| Crystal | System | Theory | Remark | Result |
|---|---|---|---|---|
| model Ru native oxide: disordered RuO$_2$ overlayer on Ru(0001), 3.8 OH per nm² | HfCl4 adsorbed on a full inhibitor layer of acetylacetone (enol) (bound by Hacac + OH* → C5H7O2* + H2O; 2.5 per nm²), 1.57 nm² cell, gas at 10 Pa | transition-state theory on optB88-vdW//r2SCAN+rVV10 | not checked against measurements; its electronic state is in doubt; one patch of a glass that a learned potential made; with estimated vibrations | log₁₀ of the equilibrium fractional surface coverage of the undissociated molecule at 250 °C, reactions excluded 0.0 |
| amorphous HfO$_2$ film surface with an areal OH density of 6.7/nm² | reaction O-H* + Ru(tmm)(CO)3 → O-Ru(CO)3(tmm·H)* (Ru(tmm)(CO)3 = tricarbonyl(trimethylenemethane)ruthenium) at a full inhibitor layer of aniline (bound by aniline + OH* → C6H6N* + H2O; 4.2 per nm²), 1.19 nm² cell | ωB97M-V//r2SCAN+rVV10 | not checked against measurements; from a constrained structure, not a true saddle; one patch of a glass that a learned potential made | apparent activation energy relative to the separated reactants 4.25 eV; activation barrier from the adsorbed state 4.78 eV; inhibitor-induced shift in transition-state energy (inhibited minus uninhibited surface, each at its best site) 3.69 eV |